Calculated properties

Crystal  Case  Method  Remark  O 1s binding energy shift in the initial-state approximation, relative to the O mean in the pristine film [eV]  Initial-state O 1s core-level shift (CLS) from the same atom's binding energy in the pristine structure [eV]
amorphous InGaZnO4 (cooled at 3 K/ps)  O atom (bonded to 2 In and 1 Zn; 2.37 Å from the defect) at an O vacancy holding one H (charge +1; as H on metal; the missing O was bonded to 2 In, 1 Ga and 1 Zn; nearest metals Ga at 1.6 Å, Zn at 2.0 Å, In at 2.2 Å, In at 2.6 Å and Zn at 3.3 Å)  r²SCAN  not checked against measurements; a learned potential made the glass; without the cell's charged background, about 0.2 eV higher per unit of positive charge; with the core hole its sign may differ  0.38  0.62